First-principles data

Task: estimate the r2SCAN+rVV10 result for an isolated slab with 8 metal-atom layers built from bulk P42/nmc HfO$_{2}$ in the (112) orientation (indexing cell 3.6 Å × 3.6 Å × 5.2 Å, H$_{2}$O uptake of 2 per 36 Å² per side) (remark: not checked against measurements; it may have no barrier to the lower form; only metastable).
Answer: energy with respect to the bulk monoclinic (P21/c) phase and isolated H$_{2}$O at 0 K 185.9 meV per cation and E − E$_{min}$ (E$_{min}$: lowest energy found for this film) 78 meV per cation

Task: estimate the r2SCAN on r2SCAN+rVV10 geometries result for a freestanding Hf$_{0.5}$Zr$_{0.5}$O$_{2}$ membrane with (110) faces and 4 cation layers, derived from the centrosymmetric Pbcn polymorph (indices in the a, b, c = 5.0, 5.7, 5.2 Å setting, Hf/Zr alternating plane by plane, after adsorption of 3 H$_{2}$O per side per 39 Å² cell) (remark: not checked against measurements; it may have no barrier to the lower form; only metastable).
Answer: energy with respect to the bulk monoclinic (P21/c) phase and isolated H$_{2}$O at 0 K 15.0 meV per cation